DFT results

CaLaMg4 (Imm2), on the lattice of CaLaIn4; HSE06 (remark: without LO-TO splitting); maximum zone-center phonon frequency (no LO-TO splitting) 279 1/cm
tetragonal InB3P2Sb2 (P-4m2); PET-OMat-S (machine-learned potential) (remark: without LO-TO splitting); maximum zone-center phonon frequency (no LO-TO splitting) 619 1/cm